Computed values

Cu1 Ge1 In1 Se4 (space group I-4, tetragonal) | r²SCAN+rVV10 shifted to the HSE06 gap | long-wavelength refractive index: 2.81 | high-frequency dielectric constant: 7.90 | refractive index at 589 nm: 3.28 | double refraction at long wavelengths: 0.032 | birefringence value (Δn) at λ = 589 nm: 0.127 | direct optical absorption onset E_onset at 1 μm⁻¹: 1.77 eV
Sn4SiSe6 (space group Cc) | r²SCAN+rVV10 shifted to the HSE06 gap | long-wavelength refractive index: 3.26 | high-frequency dielectric constant: 10.6 | refractive index at 589 nm: 3.77 | double refraction at long wavelengths: 0.632 | birefringence value (Δn) at λ = 589 nm: 0.531 | direct optical absorption onset E_onset at 1 μm⁻¹: 1.61 eV
Fr3H2Br (space group P-3m1) | r²SCAN+rVV10 shifted to the HSE06 gap | long-wavelength refractive index: 1.74 | high-frequency dielectric constant: 3.03 | refractive index at 589 nm: 1.79 | double refraction at long wavelengths: 0.010 | birefringence value (Δn) at λ = 589 nm: 0.013 | Abbe number: 18
Nb2 Si1 Te4 (space group P-1, triclinic) | r²SCAN+rVV10 shifted to the HSE06 gap | long-wavelength refractive index: 4.09 | high-frequency dielectric constant: 16.7 | refractive index at 589 nm: 4.34 | double refraction at long wavelengths: 1.081 | birefringence value (Δn) at λ = 589 nm: 0.879 | direct optical absorption onset E_onset at 1 μm⁻¹: 0.65 eV
Rb3AgF4 (space group Pmn21) | r²SCAN shifted to the HSE06 gap | long-wavelength refractive index: 1.50 | high-frequency dielectric constant: 2.26 | refractive index at 589 nm: 1.51 | double refraction at long wavelengths: 0.006 | birefringence value (Δn) at λ = 589 nm: 0.007 | Abbe number: 62
La1 Li2 Te4 Y1 (space group P2/m, monoclinic) | r²SCAN+rVV10 shifted to the HSE06 gap | long-wavelength refractive index: 2.75 | high-frequency dielectric constant: 7.58 | refractive index at 589 nm: 3.17 | double refraction at long wavelengths: 0.101 | birefringence value (Δn) at λ = 589 nm: 0.183 | direct optical absorption onset E_onset at 1 μm⁻¹: 2.56 eV
Li3 Mn1 Ni3 O8 (space group P-1, triclinic) | r²SCAN+U shifted to the HSE06 gap | long-wavelength refractive index: 2.38 | high-frequency dielectric constant: 5.67 | refractive index at 589 nm: 2.62 | double refraction at long wavelengths: 0.320 | birefringence value (Δn) at λ = 589 nm: 0.407 | direct optical absorption onset E_onset at 1 μm⁻¹: 2.19 eV
CoBPO4(OH)2 (space group P3121) | r²SCAN+U shifted to the HSE06 gap | long-wavelength refractive index: 1.64 | high-frequency dielectric constant: 2.68 | refractive index at 589 nm: 1.65 | double refraction at long wavelengths: 0.031 | birefringence value (Δn) at λ = 589 nm: 0.032 | Abbe number: 73